Simulation summary

tetragonal BaTiO₃(001) thin film (space group P4mm) with chromium (001) top and bottom electrodes shorted together, 16 cation planes thick, ending in TiO2 below and BaO above, bcc Cr strained to fit the film, single domain, polarized away from the top interface, reached by spontaneous reversal from the opposite polarity | LDA on r2SCAN+rVV10 geometries (remark: the same calculation in HSE06 missed its lab check; carriers spilled into the film in r2SCAN+rVV10, so barriers and fields reflect a pinned band edge, not the interface) | n-type Schottky barrier with polarisation pointing away from the interface: -0.52 eV | electron SBH at the interface on the head side of the polarization vector: 0.00 eV | p-type Schottky barrier with polarisation pointing away from the interface: 2.31 eV | hole Schottky barrier height with polarization pointing toward the interface: 1.78 eV
short-circuited Pd(111)/Hf₀.₅Zr₀.₅O₂(111)/Pd(111) capacitor with the film in the ferroelectric Pca2_1 phase, single-domain ordered-alloy film of 6 cation layers, abrupt interfaces, fcc-Pd coherently strained to the film, cubic fluorite as the polarization reference | TASK on r2SCAN+rVV10 geometries (remark: the same calculation in HSE06 missed its lab check) | n-type Schottky barrier with polarisation pointing away from the interface: 2.77 eV | electron SBH at the interface on the head side of the polarization vector: 2.59 eV | p-type Schottky barrier with polarisation pointing away from the interface: 2.55 eV | hole Schottky barrier height with polarization pointing toward the interface: 2.73 eV
Al(111)/wz-AlN(0001)/Al(111) heterostructure under short-circuit conditions, 6-cation-layer film, fcc Al electrodes strained to the film's lattice, monodomain, sharp interfaces | PBEsol with a finer k-mesh on r2SCAN+rVV10 geometries (remark: the same calculation in HSE06 missed its lab check; the film is so thin that its interfaces distort its middle; an electrode reconstructed) | n-type Schottky barrier with polarisation pointing away from the interface: 1.84 eV | electron SBH at the interface on the head side of the polarization vector: 1.93 eV | p-type Schottky barrier with polarisation pointing away from the interface: 2.38 eV | hole Schottky barrier height with polarization pointing toward the interface: 2.29 eV
TaC/Al₀.₇₅Sc₀.₂₅N/TaC stack in short circuit ((0001)-oriented wurtzite film, C-terminated (111) electrodes), thickness = 8 cation planes, lower-concentration cation in ordered zigzag chains, misfit strain applied to the rock-salt TaC electrodes, abrupt interfaces and a single domain assumed | PBEsol with a finer k-mesh on r2SCAN+rVV10 geometries (remark: the same calculation in HSE06 missed its lab check) | n-type Schottky barrier with polarisation pointing away from the interface: 1.76 eV | electron SBH at the interface on the head side of the polarization vector: 2.45 eV | p-type Schottky barrier with polarisation pointing away from the interface: 1.93 eV | hole Schottky barrier height with polarization pointing toward the interface: 1.24 eV